PBEsol ΔSCF on r2SCAN+rVV10 geometries gives a surface Cl atom (bonded to Al of the adsorbate; 3.0 Å above the adsorbate-free surface's top heavy atom) beside reacted AlMe3 (split into C2H6AlCl (with Cl from the slab, with no bond to the surface) and CH3 (on Si)) on Cl-terminated Si(111) (one Cl per top-layer Si atom) (coverage 0.87 per nm²) (remark: its lab check passed, but had no case like this; other products may be lower) a core-level Cl 2p3/2 binding energy (from the vacuum level of the adsorbate-free surface, calibrated to one measured line) of 204.19 eV.

r2SCAN ΔSCF on r2SCAN+rVV10 geometries predicts that a Cl atom (in ClMoO2; bonded to Mo) of the adsorbed product of the step MoO2Cl2 → MoO2Cl* + Cl* on clean Ir(111) surface (coverage 0.98 per nm²) (remark: its lab check passed, but had no case like this; the product may have lower forms) has a core-level Cl 2p3/2 binding energy (from the Fermi level, calibrated to one measured line) of 198.45 eV.

HSE06 ΔSCF on r2SCAN+rVV10 geometries gives a Cl atom (bonded to Si of the surface) of reacted BCl3 (split into BCl2 (on O) and Cl (on Si)) on dried amorphous SiO2, with strained, exposed Si and 1.4 free OH per nm² (coverage 0.69 per nm²) (remark: its lab check passed, but had no case like this; one small patch, and a learned potential made the glass; the surface is metastable, as it has a lower form; other products may be lower) a core-level Cl 2p3/2 binding energy (from the vacuum level of the adsorbate-free surface, calibrated to one measured line) of 206.04 eV.

r2SCAN ΔSCF on r2SCAN+rVV10 geometries gives a Cl atom (in Cl3Hf; bonded to Hf) of the adsorbed product of the step O-H* + HfCl4 → O-HfCl3* + HCl on hydroxylated α-Al2O3(1-102), with 4.1 terminal OH and 4.1 bridging OH per nm² (coverage 0.82 per nm²) (remark: its lab check passed, but had no case like this; the product may have lower forms) a core-level Cl 2p3/2 binding energy (from the vacuum level of the adsorbate-free surface, calibrated to one measured line) of 203.77 eV.